Calculated properties

Crystal & Space group & System & Theory & Remark & Result \\
\hline
zinc-blende SnC(110) surface & - & 10.8 Å thick hydrogen-passivated film & PBEsol & - & E_vac − E_VBM 4.43 eV \\
TiGe3Si2N8 & Pm & sulfur replacing nitrogen (S(N)) (site 2 of 8), on 1 of 24 sublattice sites & PBE & - & computed largest energy gap near the Fermi level 1.786 eV; computed E_LUMO − E_HOMO 0.000 eV \\
BaPbTi2O6 & R3m & - & PBEsol0 & doubtful: it includes the strain energy of another functional's geometry & energy relative to the composition-weighted average of BaTiO3 and PbTiO3 in their R3m forms 2.956 meV atom⁻¹ \\
Mg2AgZn(110) surface & Fm-3m & film 14.1 angstroms in thickness & PBE+D3(BJ) & doubtful: it includes the strain energy of another functional's geometry & surface energy per unit area 1.15 J m⁻² \\